DFT results

[SevenNet-l3i5 (machine-learned potential)] HfMo2C3 (hafnium molybdenum carbide) (space group P-3m1, no. 164): E_f = -0.31 eV/atom
[TM] In2CF2 (space group P-3m1, no. 164): E_f = -0.94 eV/atom
[vdW-DF3-opt1] Cu2CdPbTe4 (copper cadmium lead telluride) (space group I-42m, no. 121): theoretical E_g = 0.00 eV
[r2SCAN] NbO (niobium oxide) (space group P-6m2, no. 187): D_calc = 8.108 g cm⁻³, avg. NN distance r_NN = 2.292 Å, a-axis lattice constant = 2.832 Å, length of lattice vector c = 3.211 Å, average of the 6 shortest interatomic distances from the O site = 2.292 Å; vs measured: NbO (Pm-3m): density 7.3 g/cm³ (X-ray)
[PBEsol] K2PBr5 (space group C2, no. 5) (remark: without LO-TO splitting): highest phonon wavenumber at q = 0 (without LO–TO splitting) = 338 1/cm
[PET-OMAD-S (machine-learned potential)] TaNiSi4 (tantalum nickel silicide) (space group R-3m, no. 166) (remark: without LO-TO splitting): highest phonon wavenumber at q = 0 (without LO–TO splitting) = 399 1/cm
[PBEsol] PbCd2Se3 (lead cadmium selenide) (space group Imm2, no. 44) (remark: doubtful: two programs disagree under PBEsol): directionally averaged hole effective mass (harmonic mean) = 0.544 m_e
[PBEsol] Cu3O (space group P-31m), at 3 GPa: frequency of the lowest Γ-point optical mode (negative values denote imaginary frequencies) = 106.2 1/cm